formicaite (calcium formate); r2SCAN+rVV10 and r2SCAN; maximum longitudinal piezoelectric coefficient e<sub>33</sub>* 0.00 C/m²; maximum longitudinal piezoelectric coefficient d<sub>33</sub>* 0.0 pC/N; largest piezoelectric shear constant d 4.4 pC/N; abs(d<sub>h</sub>) 0.0 pC/N; highest longitudinal piezoelectric coefficient g 0.0 mV m/N; highest thickness coupling coefficient k_t² 0.0 %
GaGeTe (gallium germanium telluride) (No. 166), valence-band holes; r2SCAN + spin-orbit coupling (remark: The undoped crystal's own electrons and holes change the coefficient by 10 μV/K or more up to 10¹⁸ per cm³ at 600 K and up to 10¹⁹ at 900 K, and the second set's often at heavier doping and lower temperature too. Those values, of which some even have their sign reversed, hang on the gap, and on giving electrons and holes the same relaxation time. r2SCAN usually makes a gap too narrow. HSE06 gives these bands a gap of 0.80 eV); Seebeck coefficient at 600 K and a carrier concentration of 1e+18 cm⁻³ 362 μV K⁻¹; Seebeck coefficient at 600 K and a carrier concentration of 1e+19 cm⁻³ 242 μV K⁻¹; Seebeck coefficient at 600 K and a carrier concentration of 1e+20 cm⁻³ 95 μV K⁻¹
CrSnO4 (P21/c), at 600 K; r2SCAN+U; cubic anharmonicity of the forces at classical thermal amplitudes as a percentage of the harmonic term 19; 100 × τ<sub>4ph</sub>⁻¹/τ<sub>total</sub>⁻¹ for heat-carrying modes 6; percentage of κ<sub>lat</sub> carried by phonon coherences 8
wurtzite gallium phosphide (No. 186); r²SCAN; temperature derivative of the energy gap at room temperature -0.36 meV/K; ΔE<sub>g</sub>(ZPR) -76 meV; total bandgap shift (zero-point + thermal) at room temperature -146 meV; change in band gap from 0 to 300 K -70 meV; isotropic average of the electronic dielectric tensor 9.20 [expt.: GaP (F-43m): electronic permittivity 9.1 (optical dielectric constant)]